Computed values

crystal	symmetry	functional	result
TlAg(SeO3)2	C2/c	r²SCAN	mean atoms-in-molecules (AIM) basin volume for Tl 16.0 Å^3; mean atoms-in-molecules (AIM) basin volume for Ag 20.3 Å^3; mean atoms-in-molecules (AIM) basin volume for Se 15.1 Å^3; mean atoms-in-molecules (AIM) basin volume for O 14.4 Å^3
Cu<sub>2</sub>MgSi<sub>4</sub>O<sub>12</sub>	P-1, #2	r²SCAN	mean atoms-in-molecules (AIM) basin volume for Cu 9.0 Å^3; mean atoms-in-molecules (AIM) basin volume for Mg 4.7 Å^3; mean atoms-in-molecules (AIM) basin volume for Si 2.7 Å^3; mean atoms-in-molecules (AIM) basin volume for O 14.5 Å^3
KHg<sub>2</sub>AuBr<sub>8</sub>	P-1, #2	r2SCAN+rVV10	mean atoms-in-molecules (AIM) basin volume for K 22.7 Å^3; mean atoms-in-molecules (AIM) basin volume for Hg 26.4 Å^3; mean atoms-in-molecules (AIM) basin volume for Au 21.1 Å^3; mean atoms-in-molecules (AIM) basin volume for Br 36.8 Å^3
La<sub>4</sub>GaTe<sub>2</sub>Se	P2/m, #10	r2SCAN+rVV10	mean atoms-in-molecules (AIM) basin volume for La 24.7 Å^3; mean atoms-in-molecules (AIM) basin volume for Ga 36.9 Å^3; mean atoms-in-molecules (AIM) basin volume for Te 42.3 Å^3; mean atoms-in-molecules (AIM) basin volume for Se 34.4 Å^3
HfBi<sub>2</sub>	I4/mcm, #140	r2SCAN+rVV10	mean atoms-in-molecules (AIM) basin volume for Hf 17.0 Å^3; mean atoms-in-molecules (AIM) basin volume for Bi 30.3 Å^3
CeRhH	Cmc2<sub>1</sub>, #36	r²SCAN	mean atoms-in-molecules (AIM) basin volume for Ce 20.6 Å^3; mean atoms-in-molecules (AIM) basin volume for Rh 22.6 Å^3; mean atoms-in-molecules (AIM) basin volume for H 7.7 Å^3
MnNi<sub>15</sub>Zn<sub>4</sub>	P4/mmm, #123	r²SCAN	mean atoms-in-molecules (AIM) basin volume for Mn 9.9 Å^3; mean atoms-in-molecules (AIM) basin volume for Ni 11.3 Å^3; mean atoms-in-molecules (AIM) basin volume for Zn 10.4 Å^3
K2ThRe2N6	C2/m	r²SCAN	mean atoms-in-molecules (AIM) basin volume for K 20.4 Å^3; mean atoms-in-molecules (AIM) basin volume for Th 19.4 Å^3; mean atoms-in-molecules (AIM) basin volume for Re 16.5 Å^3; mean atoms-in-molecules (AIM) basin volume for N 19.3 Å^3
Rb<sub>2</sub>S<sub>2</sub> (rubidium disulfide)	Immm, #71	r2SCAN+rVV10	mean atoms-in-molecules (AIM) basin volume for Rb 29.3 Å^3; mean atoms-in-molecules (AIM) basin volume for S 36.7 Å^3
Hf<sub>2</sub>Fe<sub>2</sub>Al	Cmmm, #65	r²SCAN	mean atoms-in-molecules (AIM) basin volume for Hf 15.5 Å^3; mean atoms-in-molecules (AIM) basin volume for Fe 16.8 Å^3; mean atoms-in-molecules (AIM) basin volume for Al 18.0 Å^3
LaPuCd<sub>2</sub>Sb<sub>2</sub>O<sub>2</sub>	P4mm, #99	r²SCAN	mean atoms-in-molecules (AIM) basin volume for La 20.8 Å^3; mean atoms-in-molecules (AIM) basin volume for Pu 21.1 Å^3; mean atoms-in-molecules (AIM) basin volume for Cd 20.9 Å^3; mean atoms-in-molecules (AIM) basin volume for Sb 35.4 Å^3; mean atoms-in-molecules (AIM) basin volume for O 13.6 Å^3
CaAlGe	Pnma, #62	r²SCAN	mean atoms-in-molecules (AIM) basin volume for Ca 14.5 Å^3; mean atoms-in-molecules (AIM) basin volume for Al 16.0 Å^3; mean atoms-in-molecules (AIM) basin volume for Ge 34.7 Å^3
Ti<sub>4</sub>Nb<sub>2</sub>Ga<sub>3</sub>C<sub>3</sub>	C2/c, #15	r²SCAN	mean atoms-in-molecules (AIM) basin volume for Ti 9.6 Å^3; mean atoms-in-molecules (AIM) basin volume for Nb 13.9 Å^3; mean atoms-in-molecules (AIM) basin volume for Ga 20.9 Å^3; mean atoms-in-molecules (AIM) basin volume for C 12.4 Å^3
YRu<sub>2</sub>RhB	P4/mmm, #123	r²SCAN	mean atoms-in-molecules (AIM) basin volume for Y 13.2 Å^3; mean atoms-in-molecules (AIM) basin volume for Ru 17.6 Å^3; mean atoms-in-molecules (AIM) basin volume for Rh 17.6 Å^3; mean atoms-in-molecules (AIM) basin volume for B 6.8 Å^3
RbBi<sub>3</sub>O<sub>4</sub>Cl<sub>2</sub>	Amm2, #38	r²SCAN	mean atoms-in-molecules (AIM) basin volume for Rb 23.5 Å^3; mean atoms-in-molecules (AIM) basin volume for Bi 21.4 Å^3; mean atoms-in-molecules (AIM) basin volume for O 14.1 Å^3; mean atoms-in-molecules (AIM) basin volume for Cl 31.4 Å^3
WNi3Pd2	Cmmm	r²SCAN	mean atoms-in-molecules (AIM) basin volume for W 13.4 Å^3; mean atoms-in-molecules (AIM) basin volume for Ni 11.0 Å^3; mean atoms-in-molecules (AIM) basin volume for Pd 15.1 Å^3
CuBe<sub>2</sub>Cl<sub>6</sub>	C2/c, #15	r2SCAN+U+rVV10	mean atoms-in-molecules (AIM) basin volume for Cu 11.1 Å^3; mean atoms-in-molecules (AIM) basin volume for Be 1.8 Å^3; mean atoms-in-molecules (AIM) basin volume for Cl 29.2 Å^3
Ca<sub>2</sub>MgAu<sub>6</sub>	P-3m1, #164	r²SCAN	mean atoms-in-molecules (AIM) basin volume for Ca 13.7 Å^3; mean atoms-in-molecules (AIM) basin volume for Mg 5.8 Å^3; mean atoms-in-molecules (AIM) basin volume for Au 25.6 Å^3
ScMnC	C2/m, #12	r²SCAN	mean atoms-in-molecules (AIM) basin volume for Sc 10.1 Å^3; mean atoms-in-molecules (AIM) basin volume for Mn 12.7 Å^3; mean atoms-in-molecules (AIM) basin volume for C 13.0 Å^3
Ta<sub>2</sub>Ir<sub>2</sub>InSb	I-42d, #122	r²SCAN	mean atoms-in-molecules (AIM) basin volume for Ta 15.5 Å^3; mean atoms-in-molecules (AIM) basin volume for Ir 24.2 Å^3; mean atoms-in-molecules (AIM) basin volume for In 18.4 Å^3; mean atoms-in-molecules (AIM) basin volume for Sb 20.9 Å^3
TaMnSi	Pnma, #62	r²SCAN	mean atoms-in-molecules (AIM) basin volume for Ta 14.4 Å^3; mean atoms-in-molecules (AIM) basin volume for Mn 11.7 Å^3; mean atoms-in-molecules (AIM) basin volume for Si 15.6 Å^3
ScPSe2S2	P-1	r2SCAN+rVV10	mean atoms-in-molecules (AIM) basin volume for Sc 10.8 Å^3; mean atoms-in-molecules (AIM) basin volume for P 12.4 Å^3; mean atoms-in-molecules (AIM) basin volume for Se 32.1 Å^3; mean atoms-in-molecules (AIM) basin volume for S 27.3 Å^3
Pt<sub>4</sub>Cu<sub>15</sub>Au	P4/mmm, #123	r²SCAN	mean atoms-in-molecules (AIM) basin volume for Pt 17.7 Å^3; mean atoms-in-molecules (AIM) basin volume for Cu 10.9 Å^3; mean atoms-in-molecules (AIM) basin volume for Au 17.9 Å^3
ThTe<sub>3</sub> (thorium tritelluride)	P2<sub>1</sub>/m, #11	r2SCAN+rVV10	mean atoms-in-molecules (AIM) basin volume for Th 23.1 Å^3; mean atoms-in-molecules (AIM) basin volume for Te 39.9 Å^3
FePtSnO<sub>6</sub>	P4<sub>2</sub>nm, #102	r2SCAN+U	mean atoms-in-molecules (AIM) basin volume for Fe 7.6 Å^3; mean atoms-in-molecules (AIM) basin volume for Pt 11.8 Å^3; mean atoms-in-molecules (AIM) basin volume for Sn 10.0 Å^3; mean atoms-in-molecules (AIM) basin volume for O 11.9 Å^3
Li7Ni5O12	C2	r2SCAN+U	mean atoms-in-molecules (AIM) basin volume for Li 2.8 Å^3; mean atoms-in-molecules (AIM) basin volume for Ni 7.0 Å^3; mean atoms-in-molecules (AIM) basin volume for O 11.7 Å^3
La4Se7S	P1	r2SCAN+rVV10	mean atoms-in-molecules (AIM) basin volume for La 20.8 Å^3; mean atoms-in-molecules (AIM) basin volume for Se 27.8 Å^3; mean atoms-in-molecules (AIM) basin volume for S 28.8 Å^3
ordered Ba<sub>0.5</sub>Sr<sub>0.5</sub>S	R3m, #160	r2SCAN+rVV10	mean atoms-in-molecules (AIM) basin volume for Ba 27.9 Å^3; mean atoms-in-molecules (AIM) basin volume for Sr 19.1 Å^3; mean atoms-in-molecules (AIM) basin volume for S 35.8 Å^3
Rb<sub>3</sub>TiF<sub>8</sub>	Cmcm, #63	r²SCAN	mean atoms-in-molecules (AIM) basin volume for Rb 26.7 Å^3; mean atoms-in-molecules (AIM) basin volume for Ti 6.5 Å^3; mean atoms-in-molecules (AIM) basin volume for F 16.9 Å^3
Ca<sub>4</sub>Pd<sub>3</sub>	C2/c, #15	r²SCAN	mean atoms-in-molecules (AIM) basin volume for Ca 16.4 Å^3; mean atoms-in-molecules (AIM) basin volume for Pd 37.6 Å^3
NiFe5O8	C2/m	r2SCAN+U	mean atoms-in-molecules (AIM) basin volume for Ni 8.5 Å^3; mean atoms-in-molecules (AIM) basin volume for Fe 8.5 Å^3; mean atoms-in-molecules (AIM) basin volume for O 12.1 Å^3
Sr3AuSn3Bi2	P-62m	r2SCAN+rVV10	mean atoms-in-molecules (AIM) basin volume for Sr 20.7 Å^3; mean atoms-in-molecules (AIM) basin volume for Au 27.8 Å^3; mean atoms-in-molecules (AIM) basin volume for Sn 32.5 Å^3; mean atoms-in-molecules (AIM) basin volume for Bi 43.4 Å^3